{"compound": "Nb5 Te1", "space_group": "Cmmm", "method": "r2SCAN", "absorption of a small sphere in water (400 to 700 nm) [μm²/μm³]": 11, "absorption of a small sphere in water (700 to 1350 nm) [μm²/μm³]": 3.4}
{"compound": "Cu3AsS4", "space_group": "P-43m", "method": "r2SCAN", "absorption of a small sphere in water (400 to 700 nm) [μm²/μm³]": 11, "absorption of a small sphere in water (700 to 1350 nm) [μm²/μm³]": 7.9}
{"compound": "B1 Pd6 Sr2 Zn1", "space_group": "R-3m", "method": "r2SCAN", "absorption of a small sphere in water (400 to 700 nm) [μm²/μm³]": 18, "absorption of a small sphere in water (700 to 1350 nm) [μm²/μm³]": 5.2}
{"compound": "Ca1 Sc1 Sn1", "space_group": "P4/nmm", "method": "r2SCAN", "absorption of a small sphere in water (400 to 700 nm) [μm²/μm³]": 16, "absorption of a small sphere in water (700 to 1350 nm) [μm²/μm³]": 3.4}
{"compound": "TiPo", "space_group": "P63/mmc", "method": "r2SCAN", "absorption of a small sphere in water (400 to 700 nm) [μm²/μm³]": 11, "absorption of a small sphere in water (700 to 1350 nm) [μm²/μm³]": 7.5}
{"compound": "Ag1 Au2 Ga1", "space_group": "P4/mmm", "method": "r2SCAN", "absorption of a small sphere in water (400 to 700 nm) [μm²/μm³]": 18, "absorption of a small sphere in water (700 to 1350 nm) [μm²/μm³]": 3.1}
{"compound": "Ge1 Ni8 Sc3", "space_group": "R3m", "method": "r2SCAN", "absorption of a small sphere in water (400 to 700 nm) [μm²/μm³]": 14, "absorption of a small sphere in water (700 to 1350 nm) [μm²/μm³]": 3.9}
{"compound": "In4 Ir1 La2 Rh1", "space_group": "Amm2", "method": "r2SCAN", "absorption of a small sphere in water (400 to 700 nm) [μm²/μm³]": 13, "absorption of a small sphere in water (700 to 1350 nm) [μm²/μm³]": 6.1}
{"compound": "Rh2CuZn8", "space_group": "Immm", "method": "r2SCAN", "absorption of a small sphere in water (400 to 700 nm) [μm²/μm³]": 21, "absorption of a small sphere in water (700 to 1350 nm) [μm²/μm³]": 3.6}
{"compound": "Nb1 O3 Sr1", "space_group": "R-3c", "method": "r2SCAN", "absorption of a small sphere in water (400 to 700 nm) [μm²/μm³]": 11, "absorption of a small sphere in water (700 to 1350 nm) [μm²/μm³]": 51}
{"compound": "Cu3 Ga1 La2", "space_group": "Imm2", "method": "r2SCAN", "absorption of a small sphere in water (400 to 700 nm) [μm²/μm³]": 26, "absorption of a small sphere in water (700 to 1350 nm) [μm²/μm³]": 4.8}
{"compound": "Cr4 Pd1 Ru1", "space_group": "F-43m", "method": "r2SCAN", "absorption of a small sphere in water (400 to 700 nm) [μm²/μm³]": 6.9, "absorption of a small sphere in water (700 to 1350 nm) [μm²/μm³]": 3.0}
{"compound": "MgCu6Zn6", "space_group": "Immm", "method": "r2SCAN", "absorption of a small sphere in water (400 to 700 nm) [μm²/μm³]": 12, "absorption of a small sphere in water (700 to 1350 nm) [μm²/μm³]": 2.7}
{"compound": "TiRhPtIn", "space_group": "I-4m2", "method": "r2SCAN", "absorption of a small sphere in water (400 to 700 nm) [μm²/μm³]": 8.6, "absorption of a small sphere in water (700 to 1350 nm) [μm²/μm³]": 4.0}
{"compound": "Pd6 Si1 Zn2", "space_group": "P-62m", "method": "r2SCAN", "absorption of a small sphere in water (400 to 700 nm) [μm²/μm³]": 24, "absorption of a small sphere in water (700 to 1350 nm) [μm²/μm³]": 4.9}
{"compound": "Hf3Ni7Si4", "space_group": "C2/m", "method": "r2SCAN", "absorption of a small sphere in water (400 to 700 nm) [μm²/μm³]": 15, "absorption of a small sphere in water (700 to 1350 nm) [μm²/μm³]": 5.3}